Computed values

formula & space group & case & functional & site spin magnetisation (Voronoi-cell integration) [electrons] \\
\hline
monoclinic HfO2 & P21/c & S on O's site next to Zr on Hf's site, charge -1, spin 1/2, on the O site with 3 Hf at a mean 2.08 Å, about C1 symmetry, nucleus: Hf with 7 O at 2.05 to 2.27 Å, 3.16 Å from the atom with the most spin & DD-PBE0 on HSE06 geometries & 0.103 \\